First-principles data

Within HSE06 hybrid DFT, Sb on Ge's site in Sr2MgGe2O7 (space group P-421m) is found to have a transition level above valence band (+1/0) of 3.59 eV, a transition level below conduction band (+1/0) of 1.90 eV, a transition level above valence band (0/-1) of 3.97 eV and a transition level below conduction band (0/-1) of 1.52 eV.